Within DFT (r2SCAN), Bi1 Pd4 Sb12 (Im-3, no. 204) is found to have a density of 8.02 g/cm3, an energy relative to the most stable decomposition products of 73 meV/atom, a cohesive energy of the solid of 3.07 eV per atom and a DOS at EF of 0.56 per eV per atom.